DFT results

Calculations on an inhibitor layer of butanal (bound by butanal + H* → C4H9O*) on β-Si3N4(0001) surface terminated with 6.0 OH nm⁻² and 6.0 NH nm⁻² (lateral cell area: 1.50 nm²) with ωB97M-V//r2SCAN+rVV10 (remark: r2SCAN+rVV10 missed its lab check on layers' densities and losses; the slab has a lower form; this layer may not form) yield a reaction energy per additional molecule on increasing the coverage from 4 to 4.7 nm⁻² of -0.70 eV, a reaction energy per additional molecule on increasing the coverage from 4.7 to 5.3 nm⁻² of -0.98 eV, a reaction energy per additional molecule on increasing the coverage from 5.3 to 6 nm⁻² of -0.64 eV and a reaction energy per additional molecule on increasing the coverage from 6 to 6.7 nm⁻² of 3.84 eV.